First-principles data

Compound  Space group  Case  Functional  Remark  Result
CoNi3Al4  Pmmm  Au substituting for Co, 1 in 4  SOGGA  -  average DOS within approximately ±0.4 eV of the Fermi level 0.490 states/eV per atom; spin polarization around the Fermi energy -2.85 %; total spin moment per cell 0.950 Bohr magnetons; maximum atom-resolved spin moment 0.343 Bohr magnetons
MoVSe4  Pmma  bismuth atom occupying a selenium lattice site (Bi_Se) (next to 1 Mo and 2 V), 1-in-16 replacement  rVV10  doubtful: the cells may be in different spin or electronic states, so their differences needn't come from the stated change  average DOS within approximately ±0.4 eV of the Fermi level 0.618 states/eV per atom
vanadium dioxide(R)  -  gallium atom occupying a vanadium lattice site (Ga_V), 1-in-8 replacement  HSEsol  -  average DOS within approximately ±0.4 eV of the Fermi level 0.042 states/eV per atom; spin polarization around the Fermi energy 99.96 %; total spin moment per cell 6 Bohr magnetons; maximum atom-resolved spin moment 1.005 Bohr magnetons
Zr5InPb3  P63/mcm  Mo substituting for Zr (7-fold site), 1 in 20  HSE06 hybrid DFT  -  average DOS within approximately ±0.4 eV of the Fermi level 0.486 states/eV per atom
Sr2MgIr4Sn3  P-4m2  -  DFT (PBEsol)  -  average DOS within approximately ±0.4 eV of the Fermi level 0.419 states/eV per atom; shear modulus (VRH average) 36.11 GPa; E_Hill 97.75 GPa; stiffness matrix element C11 151.7 GPa; stiffness matrix element C12 70.47 GPa; stiffness matrix element C13 100.7 GPa
1T'-tantalum ditelluride  C2/m  -  HSE03  -  average DOS within approximately ±0.4 eV of the Fermi level 0.323 states/eV per atom
Hf5Ti3C8  P1  -  OFR2  -  average DOS within approximately ±0.4 eV of the Fermi level 0.153 states/eV per atom
ZrPdTe4  P-3m1  hafnium atom occupying a zirconium lattice site (Hf_Zr), 1-in-4 replacement  rev-vdW-DF2  -  average DOS within approximately ±0.4 eV of the Fermi level 0.458 states/eV per atom
HfZrIr4Zn2  P4/mmm  neutral hafnium antisite on the zirconium site (Hf_Zr), 32-atom supercell  HSE06 hybrid DFT  doubtful  average DOS within approximately ±0.4 eV of the Fermi level 0.086 states/eV per atom
LaCuAl3  Fmm2  -  SG4  -  average DOS within approximately ±0.4 eV of the Fermi level 0.294 states/eV per atom
Cr4FeIr4  Imm2  -  DFT (PBEsol)  -  average DOS within approximately ±0.4 eV of the Fermi level 1.236 states/eV per atom; shear modulus (VRH average) 168.3 GPa; E_Hill 431.2 GPa; maximum zone-centre phonon frequency ω_max of the modelled cell 266.4 cm⁻¹; ν_H 0.281; longitudinal acoustic velocity (polycrystalline average) 6.013 km s⁻¹
Ruddlesden–Popper NaPrTiO4  -  -  DFT (PBEsol)  -  average DOS within approximately ±0.4 eV of the Fermi level 0.816 states/eV per atom; spin polarization around the Fermi energy 96.47 %; maximum atom-resolved spin moment 1.808 Bohr magnetons